Simulation summary

MnFe2Ni3 [P4/mmm] / MEAM (force field) / lowest ω_opt(Γ) (< 0 if imaginary) 81.55 cm⁻¹
Sr₄Sb₂O [I4/mmm, tetragonal], on the lattice of Ba4Sb2O / HSE06@PBE / theoretical lowest direct bandgap 1.669 eV